Simulation summary

According to PBEsol, rutile-type zinc fluoride (remark: doubtful) has a lattice parameter a of 4.721 Å and a mean nearest-neighbour distance of 2.028 Å. Experimentally, ZnF2 (P42/mnm) has a = 4.715, c = 3.131 Å.
At the PBEsol level, D022 tantalum trialuminide (I4/mmm) shows a lattice parameter a of 3.829 Å, a lattice constant c of 8.503 Å, a theoretical density of 6.978 g/cm3, a mean nearest-neighbour distance of 2.707 Å, a minimum distance from Al to its nearest neighbors of 2.707 Å and a d_max from Al to its first coordination shell of 2.861 Å. As measured, it has a = 5.433 Å (D0_22, enlarged cell, a is sqrt2 times conventional) and a density of 7.02 g/cm³ (298 K).